DFT results

DFT (PBE) run on NaAu7O4 [C2/m] finished: m_e* = 1.84 m_0
DFT (r2SCAN) run on ordered TiS1.5Se0.5, 2D sheet, constrained to the Hf2S3Se lattice finished: IP = 6.4 eV
DFT (PBEsol) run on fcc magnesium finished: v_t (polycrystal) = 2.982 km s⁻¹, Debye temperature derived from elastic moduli = 351.1 K [experiment: Mg (P63/mmc): transverse speed of sound = 3.15 km/s (ultrasonic); Mg (hcp, P63/mmc): Debye temperature = 400 K]
DFT (PBEsol) run on NaLiTa2O6 [R3] finished: hole effective mass (harmonic mean over directions) = 2.304 m_0
PET-MAD-S 1.6 (machine-learned potential) run on TiSiC2 [P3m1] finished: volume = 12 Å3/atom
PET-MAD-S 1.6 (machine-learned potential) run on SrAl2Ga2 [P-3m1] finished: bulk modulus K = 45 GPa
rev-vdW-DF2 run on ordered In0.5Al0.5N [R3m] finished: formation enthalpy = -0.7 eV/atom
SevenNet-l3i5 (machine-learned potential) run on Li6CSe [R-3m] finished: formation enthalpy = -0.3 eV/atom
DFT (PBEsol) run on EuGaO3 [C2/m] finished: total magnetic moment per atom = 1.2 μB/atom
DFT (PBEsol) run on SrZrNi4P4 [C2/m], under biaxial strain of -1.5% in the (100) plane finished: volume = 13 Å3/atom
LAK run on Pb2HfZrO6 [P4/mmm] (remark: doubtful: it includes the strain energy of another functional's geometry) finished: formation enthalpy = -2.8 eV/atom
DFT (r2SCAN) run on InGaAlN3 [P3m1], +2.25% biaxial strain in the (0001) plane, other dimensions held finished: calculated bandgap = 0.9 eV
BLYP run on MnCrGa2 [Fm-3m], +2.25% [110]/[001] shear strain finished: density of states within about 0.2 eV of the Fermi energy = 0.639 states/eV per atom, ⟨v_F⟩ = 3.530 10⁵ m/s, degree of spin polarisation around E_F = -50.93 %, max. atomic spin moment m_s = 2.201 μB
DFT (PBEsol) run on Ge7C [P3m1] finished: volume = 20 Å3/atom
DFT (r2SCAN) run on ordered Hf0.5Zr0.5S2 [R-3m] finished: formation enthalpy = -1.5 eV/atom
DFT (PBEsol) run on GaAlB2N4 [R3m] finished: static ε_r = 10
DFT (PBEsol) run on ordered PbS0.75Se0.25 [Cmmm] finished: calculated bandgap = 0.3 eV
PBE+U run on Li3Mn2GaO6 [C2/m] finished: formation enthalpy = -2.2 eV/atom
DFT (LDA) run on ZrMoTe4 [Pmn21] (remark: doubtful: it includes the strain energy of another functional's geometry) finished: formation enthalpy = -0.5 eV/atom
PW91 run on γ-CuTi-type TiAg, under biaxial strain of -0.75% in the (001) plane (remark: doubtful) finished: ⟨v_F⟩ = 2.564 10⁵ m/s
DFT (PBE) run on pyrite-type FeTe2 [Pa-3] (remark: without LO-TO splitting) finished: highest phonon wavenumber at q = 0 (without LO–TO splitting) = 240 1/cm
PET-OMat-S (machine-learned potential) run on Chevrel Mo6LiS8 finished: volume = 18 Å3/atom
DFT (r2SCAN) run on rock-salt TiN [Fm-3m] finished: density of states within about 0.2 eV of the Fermi energy = 0.407 states/eV per atom, ⟨v_F⟩ = 7.294 10⁵ m/s, polycrystalline shear modulus in the Voigt-Reuss-Hill approximation = 199.2 GPa, Young's modulus (Voigt–Reuss–Hill average) = 487.8 GPa, elastic stiffness constant C11 = 611.3 GPa, elastic stiffness constant C12 = 136.7 GPa [experiment: shear modulus = 192 GPa (cubic), Young's modulus = 450 GPa (298 K), C11 = 631 GPa (cubic), C12 = 165 GPa (cubic)]
mBJ run on BiCuSeO [P4/nmm], at a pressure of 5 GPa finished: calculated E_g^dir = 1.212 eV